Q: What does GGA-PBEsol give for a Sc2AuGa3(11-20) slab (P3m1, No. 156) (10.8 Å film)?
A: The near-Fermi-level density of states (DOS, window half-width ≈ 0.2 eV) is 0.637 states/eV per atom.